MS1 gives Sb at the Zr position in rock-salt ZrN (space group Fm-3m, cubic) (site fraction 1/16) (remark: doubtful: it includes the strain energy of another functional's geometry) a substitution energy of 6.84 eV.
r2SCAN+rVV10 predicts that S at the N position (site 1 of 6) in ordered SnGe0.5Si1.5N4 (space group Cm, monoclinic) (site fraction 1/16) (remark: doubtful: it includes the strain energy of another functional's geometry) has a substitution energy of 2.52 eV.
vdW-DF2 gives W substituting for Cr in SrCrO4 (space group I41/a) (1 in 4) (remark: doubtful: it includes the strain energy of another functional's geometry) a substitution energy of -1.82 eV.
HSE06 predicts that Ag at the Mg position in MgV2O4 (space group Imma, orthorhombic) (site fraction 1/4) (remark: doubtful: it includes the strain energy of another functional's geometry) has a substitution energy of 6.47 eV.
PBEsol predicts that H at the O position (site 1 of 7) in Ba3V4O13 (space group C2/c, monoclinic) (site fraction 1/26) has a substitution energy of 5.07 eV.
r2SCAN predicts that Sb substituting for Ir (next to 3 Ir and 7 Si) in Ir4Si5 (space group P21/m) (1 in 16) has a substitution energy of 5.31 eV.
LDA gives Ta at the Zr position (site 1 of 2) in ordered Hf0.6Zr0.4Se1.2Te0.8 (space group P3m1, trigonal) (site fraction 1/6) (remark: doubtful: it includes the strain energy of another functional's geometry) a substitution energy of 1.80 eV.
SevenNet-l3i5 (machine-learned potential) predicts that Y substituting for Ta (site 1 of 2) in SrTa4O11 (space group P6322) (1 in 8) has a substitution energy of 3.37 eV.
HSE06 gives Ga at the Sn position (6-fold site) in SrRuSn3 (space group I4mm, tetragonal) (site fraction 1/15) a substitution energy of -0.10 eV.
LDA predicts that Zn at the Pd position (next to 11 Ag and 1 Pd) in Pd3Ag13 (space group Amm2, orthorhombic) (site fraction 1/6) (remark: doubtful: it includes the strain energy of another functional's geometry) has a substitution energy of -0.06 eV.
r2SCAN+SOC predicts that Al substituting for Nb in Nb (space group Im-3m) (1 in 32) has a substitution energy of -0.85 eV.
r2SCAN predicts that Hf at the Zr position (site 3 of 3) in ZrNbCN (space group P3m1, trigonal) (site fraction 1/12) has a substitution energy of -0.03 eV.